{"formula": "(101) surface of α-cristobalite SiO2 with an areal chlorine density of 4.9 nm⁻²", "case": "butanethiol adsorbed, 10 Pa gas pressure, 1.63 nm² cell", "xc": "transition-state theory on optB88-vdW//r2SCAN+rVV10", "remark": "not checked against measurements", "log10 of the equilibrium fractional coverage by the intact molecule, ignoring reactions (250 °C)": -8.1}